Computed values

NiFe2(PO4)2 in P21/c (at 300 K) was studied in r2SCAN+U, where its phononic part of the thermal conductivity for heat flow along the crystallographic a axis equals 5.7 W/mK, its b-axis lattice thermal conductivity equals 7.6 W/mK and its lattice thermal conductivity along [001] equals 5.3 W/mK.